First-principles data

| Compound | Symmetry | Method | Remark | Formation energy [eV/atom] |
|---|---|---|---|---|
| rhombohedral Zr<sub>2</sub>VTa | No. 166 | DFT (r2SCAN) | not the ground state | 0.17 |